With LDA, we obtain for Co5 Cu1 Ni2 (Cmmm, orthorhombic) a lowest ω_opt(Γ) (< 0 if imaginary) of 123.4 cm^-1. Calculations on Ir7 Sn1 (Fm-3m, cubic) with PBEsol yield a lowest ω_opt(Γ) (< 0 if imaginary) of 90.21 cm^-1. Calculations on Al2 F5 O1 W1 (I4mm, tetragonal) with PET-OMat-S (machine-learned potential) yield a lowest ω_opt(Γ) (< 0 if imaginary) of -126.5 cm^-1. Calculations on Fe4 Hf1 Pd1 (F-43m, cubic) with PET-OMat-S (machine-learned potential) yield a lowest ω_opt(Γ) (< 0 if imaginary) of 128.6 cm^-1. With PET-OMAD-S (machine-learned potential), we obtain for Br6 Ca1 Pb1 Rb2 (Fm-3m, cubic) a lowest ω_opt(Γ) (< 0 if imaginary) of -38.28 cm^-1. With SevenNet-0 (machine-learned potential), we obtain for Ba3 O6 Sn2 Sr1 (P-3m1, trigonal) a lowest ω_opt(Γ) (< 0 if imaginary) of -129.0 cm^-1. With PET-OMat-S (machine-learned potential), we obtain for Cu4 Pt3 (R3m, rhombohedral) a lowest ω_opt(Γ) (< 0 if imaginary) of 34.04 cm^-1. Calculations on Ag6 Ga1 Mg5 (Immm, orthorhombic) with PET-MAD-S 1.6 (machine-learned potential) yield a lowest ω_opt(Γ) (< 0 if imaginary) of 38.67 cm^-1. Calculations on Ag3 P1 (Pm-3m, cubic) with optB88-vdW yield a lowest ω_opt(Γ) (< 0 if imaginary) of -62.62 cm^-1. Calculations on Pb1 S4 Sn2 Zn1 (P2/m, monoclinic) with PET-OMat-S (machine-learned potential) yield a lowest ω_opt(Γ) (< 0 if imaginary) of -120.8 cm^-1. With PET-OMat-S (machine-learned potential), we obtain for Ca8BiAsTe4Br2 (C222) a lowest ω_opt(Γ) (< 0 if imaginary) of 50.22 cm^-1. With MACE-MPA-0 (machine-learned potential), we obtain for As4 Mg1 Mo2 Zn1 (P-3m1, trigonal) (remark: doubtful: it relaxed to a cell whose proportions differ from the given one's by over 8%) a lowest ω_opt(Γ) (< 0 if imaginary) of 46.33 cm^-1. With MACE-MPA-0 (machine-learned potential), we obtain for Cr1 Pd2 Zn6 (C2/m, monoclinic) a lowest ω_opt(Γ) (< 0 if imaginary) of 86.26 cm^-1. Calculations on Co4 Mn1 Ni4 (I4/mmm, tetragonal) with PBEsol yield a lowest ω_opt(Γ) (< 0 if imaginary) of 174.1 cm^-1. Calculations on CoPd5 (R32) with PBEsol yield a lowest ω_opt(Γ) (< 0 if imaginary) of 88.90 cm^-1. With HSE06, we obtain for Ag1 Ga1 Pd4 (Cmmm, orthorhombic) a lowest ω_opt(Γ) (< 0 if imaginary) of 81.23 cm^-1. With PBEsol, we obtain for Mo3 Nb3 Ru2 (Immm, orthorhombic) a lowest ω_opt(Γ) (< 0 if imaginary) of 59.50 cm^-1. Calculations on Ba3 Mo1 Se6 (C2/m, monoclinic) with PET-MAD-S 1.6 (machine-learned potential) (remark: doubtful: it relaxed to a cell whose proportions differ from the given one's by over 8%) yield a lowest ω_opt(Γ) (< 0 if imaginary) of -125.5 cm^-1. With PET-OMat-S (machine-learned potential), we obtain for H6 Ni1 Rb3 (Fm-3m, cubic) a lowest ω_opt(Γ) (< 0 if imaginary) of 72.00 cm^-1. With PET-OMat-S+D3(BJ) (machine-learned potential), we obtain for Mg4S2I3Br (Cm) a lowest ω_opt(Γ) (< 0 if imaginary) of 51.26 cm^-1. With r2SCAN+D3(BJ), we obtain for C1 O1 S1 (R3m, rhombohedral) (at 0.5 GPa) a lowest ω_opt(Γ) (< 0 if imaginary) of 117.2 cm^-1. With PET-OMat-S (machine-learned potential), we obtain for Co4 Ge4 Ni1 Ru1 (P4/mmm, tetragonal) a lowest ω_opt(Γ) (< 0 if imaginary) of 19.84 cm^-1. With r2SCAN+D3(BJ), we obtain for C2H4O2SSe (Pc, monoclinic) (at 4.5 GPa) a lowest ω_opt(Γ) (< 0 if imaginary) of 44.76 cm^-1. With SevenNet-0 (machine-learned potential), we obtain for O5 Sc2 Sr2 (P4/mmm, tetragonal) a lowest ω_opt(Γ) (< 0 if imaginary) of -58.85 cm^-1. With PBEsol, we obtain for Ir1 Ni7 (P4/mmm, tetragonal) a lowest ω_opt(Γ) (< 0 if imaginary) of -107.9 cm^-1. With PBEsol, we obtain for Cu1 Mg1 Mn1 Pt1 (F-43m, cubic) (remark: not the ground state) a lowest ω_opt(Γ) (< 0 if imaginary) of 112.0 cm^-1. With PBEsol, we obtain for Ga1 Ru2 Sc3 (P4/mmm, tetragonal) a lowest ω_opt(Γ) (< 0 if imaginary) of 99.83 cm^-1. Calculations on ordered Sc0.5In0.5N (Cm, monoclinic) with MACE-MPA-0 (machine-learned potential) yield a lowest ω_opt(Γ) (< 0 if imaginary) of 99.05 cm^-1. Calculations on C34H26 (P-1, triclinic) (at 0.5 GPa) with rVV10 yield a lowest ω_opt(Γ) (< 0 if imaginary) of 60.68 cm^-1. Calculations on Cu2 S2 Sn1 Te1 (Imm2, orthorhombic) with PET-OMAD-S (machine-learned potential) yield a lowest ω_opt(Γ) (< 0 if imaginary) of 51.48 cm^-1. With PBEsol, we obtain for Fe7 Mn3 Ni3 Pd1 (P4mm, tetragonal) (remark: doubtful) a lowest ω_opt(Γ) (< 0 if imaginary) of 53.64 cm^-1. With MACE-MPA-0 (machine-learned potential), we obtain for Mo1 O8 Si1 Y2 (I-4, tetragonal) a lowest ω_opt(Γ) (< 0 if imaginary) of 70.95 cm^-1.